{"compound": "a Si dangling bond (backed by two C and one N) with added O near the interface of nitrided SiO2 on 4H-SiC(11-20)", "system": "0.7 Å into the 4H-SiC from interface 2", "method": "TASK", "remark": "one site in one model; a lower structure may be missing; the same calculation in HSE06 missed its lab check", "E_t − E_v (0/-1), 4H-SiC [eV]": 0.20}
{"compound": "interstitial O defect in the near-interface region of an Al₂O₃/4H-SiC(0001) stack", "system": "0.4 Å deep in amorphous Al₂O₃, counted from interface 2 (C face (0001̄) of 4H-SiC), coordinated by 1 Al and 1 C at charge +1, by 1 Al and 1 C at charge 0", "method": "HISS", "remark": "one site in one model; the same calculation in HSE06 missed its lab check", "E_t − E_v (+1/0), 4H-SiC [eV]": 0.13}